Be$_{2}$H$_{4}$BNO$_{3}$F$_{2}$ (space group R3), germanium incorporated on the boron sublattice, sublattice concentration 1/4; rVV10; net μ$_{spin}$ per cell: 1 μ_B; highest spin moment of any atom: 0.144 μ_B
Sr$_{4}$Ti$_{4}$O$_{11}$ (strontium titanium oxide) (space group Pmm2), neutral missing oxygen atom (site 5 of 5), supercell of 38 atoms; optB88-vdW (remark: doubtful); net μ$_{spin}$ per cell: 2.505 μ_B